Y4AsP2Te in Cmmm, on the lattice of Sc4AsP2Te | r²SCAN | mean distance to the nearest neighbour: 2.710 Å | mean distance from the Y site to its 6 nearest neighbours: 2.752 Å
Ag2Sn3 in P-3m1 | PBEsol | formation energy: 0.0 eV/atom
Al2Ga2AsSb3 in P3m1 | r²SCAN | density of states within about 0.2 eV of the Fermi level: 0.024 states/eV per atom
ordered AlP0.75Sb0.25 in I-42m | PBEsol | lowest optical phonon at the zone centre (negative if imaginary): 101.8 cm⁻¹ | mean lattice thermal conductivity at 300 K: 24.87 W/(m K) | lattice thermal conductivity across the c axis at 300 K: 26.17 W/(m K) | lattice thermal conductivity along the c axis at 300 K: 22.28 W/(m K) | mean lattice thermal conductivity at 300 K with a single isotope of each element: 25.18 W/(m K)
MgCa3O4 in Cmmm | HSE06 | computed band gap: 5.6 eV
Lu2PdAg in P4/mmm | HSE06 (remark: without LO-TO splitting) | highest zone-center phonon: 122 cm-1
Ca4As2BrI in R-3m | PBEsol | volume: 29 Å³/atom
Al3NiCu2Ti2Hf in Amm2 | MACE-MPA-0 (machine-learned potential) | shear modulus (Hill average): 57.09 GPa | Young's modulus (Hill average): 149.0 GPa | Poisson's ratio (Hill average): 0.305 | longitudinal speed of sound in a polycrystal: 5.556 km/s | transverse speed of sound in a polycrystal: 2.943 km/s | elastic Debye temperature: 395.9 K
RhAgGeS4 in Imma | LDA | computed smallest direct gap: 0.790 eV
NaGaIn2I6 in R-3 | HSE06 (remark: without LO-TO splitting) | highest zone-center phonon: 144 cm-1
Ca2LiPO in P4/mmm | PBEsol | hole mass (harmonic mean over directions): 0.164 m_e | shear modulus (Hill average): 57.08 GPa | Young's modulus (Hill average): 135.3 GPa | elastic constant C11: 164.8 GPa | elastic constant C12: 35.98 GPa
HfSi3C4 in P-4m2 | GFN1-xTB (tight binding) | computed smallest direct gap: 1.109 eV
SnInAgMg in Cm | PBEsol | lowest optical phonon at the zone centre (negative if imaginary): 72.38 cm⁻¹
SnAl2Se in I-42d, (110) plane strained biaxially by +3%, remaining dimensions unchanged | PBEsol (remark: without LO-TO splitting) | highest zone-center phonon: 320 cm-1
ordered Hf0.5Ti0.5S2 in Pmn2_1 | TPSS (remark: doubtful: it includes the strain energy of another functional's geometry) | formation energy: -1.3 eV/atom
WNiSe4 in P2/c | HSE06 | volume: 19 Å³/atom
PtRuW2 in P4/mmm | r²SCAN | volume: 15 Å³/atom
Cd5Au in P-62m | PBEsol | lowest optical phonon at the zone centre (negative if imaginary): 59.39 cm⁻¹
Rb2NaInF6 in I4/m | SevenNet-l3i5 (machine-learned potential) | formation energy: -2.8 eV/atom
ordered Mg0.75Zn0.25O in Imm2, external pressure of 12 GPa | HSE06 | computed smallest direct gap: 4.927 eV
AuLiH2 in R-3m, -3% strain applied along the [0001] axis | optB88-vdW | energy relative to the unstrained cell: 2.718 meV/atom | uniaxial stress, positive in tension: -2.838 GPa
zircon-type hafnium silicate, shear strain of +3% between the [110] and [001] directions | mTASK | computed band gap: 7.1 eV [measured: unstrained HfSiO4 (amorphous): band gap = 6.0 eV]
Ge2BiAsSe5 in Cm | PBEsol | mean distance from the As site to its 6 nearest neighbours: 2.762 Å
CaRaBaSO6 in F-43m | vdW-DF2 | formation energy: -2.3 eV/atom